Calculated properties

At the r²SCAN level, orthorhombic MnAl<sub>3</sub>Ge (space group Pmm2) (spin polarisation off) shows a crystal density of 4.53 g/cm³, an energy of cohesion of 3.55 eV/atom and a DOS at E<sub>F</sub> of 0.934 per eV per atom. At the G0W0@r2SCAN (with r2SCAN's spin-orbit coupling added) level, orthorhombic K<sub>3</sub>AlSb<sub>2</sub> (space group Ibam) shows a theoretical smallest direct gap from G0W0 with spin-orbit coupling of 1.92 eV and a theoretical offset of the smallest direct gap above the band gap in G0W0 with SOC of 0.06 eV. According to HSE06, tetragonal Ba<sub>2</sub>Zn<sub>4</sub>Mn<sub>2</sub>As<sub>2</sub>Te<sub>5</sub> (space group I-4m2) has an atomic volume of 28.5 Å^3/atom. According to r2SCAN+U, trigonal YCo(BO<sub>3</sub>)<sub>2</sub> (space group P-31c) has a formation energy from the elements of -2.65 eV/atom. At the r²SCAN level, tetragonal Zr<sub>8</sub>CoPd<sub>8</sub>CuPb<sub>8</sub> (space group P-42m) shows a crystal density of 10.25 g/cm³, an energy of cohesion of 4.73 eV/atom and a DOS at E<sub>F</sub> of 0.20 per eV per atom. At the HSE06+D3 level, orthorhombic Ba<sub>4</sub>ZnScRuMoO<sub>12</sub> (space group Pmmn) shows an atomic volume of 13.0 Å^3/atom. According to r2SCAN+rVV10, triclinic Si<sub>2</sub>Se<sub>3</sub> (space group P-1) has an atomic volume of 28.7 Å^3/atom. According to r2SCAN+rVV10, orthorhombic Cu<sub>2</sub>HgSiTe<sub>4</sub> (space group Pmn2<sub>1</sub>) (spin polarisation off) has an atomic volume of 27.6 Å^3/atom. According to r²SCAN, monoclinic CaCr<sub>6</sub>Sn (space group P2<sub>1</sub>/m) has an atomic volume of 17.3 Å^3/atom. At the r2SCAN+U level, LaMnHfO5 (space group C2) shows a crystal density of 7.62 g/cm³ and an energy above the convex hull of competing phases of 143 meV per atom. According to r2SCAN+D4, tetragonal Bi<sub>3</sub>O<sub>2</sub>Se<sub>3</sub> (space group I4/mmm) has a crystal density of 8.21 g/cm³ and an energy above the convex hull of competing phases of 36 meV per atom. At the r2SCAN+rVV10 level, orthorhombic MnIn<sub>2</sub>Te<sub>3</sub>Se (space group Pmm2) shows a maximum atomic magnetic moment μ<sub>max</sub> of 4.33 μ_B, a μ<sub>0M</sub> of 0.00 T and an E(lowest non-FM order) − E(FM) of -85 meV per magnetic atom.